W(110) (clean surface), pentakis(dimethylamido)tantalum adsorbed on a full inhibitor layer of aniline (bound by aniline → C6H6N* + ½ H2; 2.7 per nm²), less one molecule per cell,, 1.48 nm² cell, gas at 10 Pa by transition-state theory on rev-vdW-DF2//r2SCAN+rVV10 (remark: not checked against measurements; with estimated vibrations) -> log10(θ) at adsorption-desorption equilibrium for the intact molecule, 250 °C, reactions ignored -7.6